r2SCAN gives CrSrNaH₆ in F4̄3m a mean Bader charge (Na) of 0.87 e, a mean Bader charge (Sr) of 1.53 e, a mean Bader charge (Cr) of 1.17 e and a mean Bader charge (H) of -0.59 e.

r2SCAN gives PtNiYLa in Amm2 a mean Bader charge (La) of 1.29 e, a mean Bader charge (Y) of 1.65 e, a mean Bader charge (Ni) of -1.11 e and a mean Bader charge (Pt) of -1.83 e.

r2SCAN+rVV10 gives CaCl₂·2H₂O in Pbcn a mean Bader charge (Ca) of 1.64 e, a mean Bader charge (O) of -1.27 e, a mean Bader charge (H) of 0.62 e and a mean Bader charge (Cl) of -0.79 e.

r2SCAN predicts that Y₃La₄CaS₈ in R3̄m has a mean Bader charge (Ca) of 1.44 e, a mean Bader charge (La) of 1.51 e, a mean Bader charge (Y) of 1.82 e and a mean Bader charge (S) of -1.61 e.

r2SCAN+U gives MnSn(PO4)2 in P21/m a mean Bader charge (Mn) of 1.62 e, a mean Bader charge (Sn) of 2.69 e, a mean Bader charge (P) of 3.87 e and a mean Bader charge (O) of -1.51 e.

r2SCAN+rVV10 gives YSrKCl₆ in P3̄1c a mean Bader charge (K) of 0.88 e, a mean Bader charge (Sr) of 1.63 e, a mean Bader charge (Y) of 2.19 e and a mean Bader charge (Cl) of -0.78 e.

r2SCAN gives Ru₆WTi₅ in Immm a mean Bader charge (Ti) of 1.45 e, a mean Bader charge (W) of 0.50 e and a mean Bader charge (Ru) of -1.29 e.

r2SCAN predicts that PtMg₃Ca in P2₁/m has a mean Bader charge (Ca) of 1.35 e, a mean Bader charge (Mg) of 0.70 e and a mean Bader charge (Pt) of -3.44 e.